{"formula": "SrZnGe2", "sg": "Cmcm", "case": "(111) surface plane", "xc": "r2SCAN", "surface energy [J m-2]": 0.70}